Simulation summary

hexagonal PdAuAg$_6$ [P$\bar{6}$m2], neutral silver interstitial, 24-atom host supercell; AM05; N(E) within ~0.4 eV of E$_F$ 0.274 states/eV per atom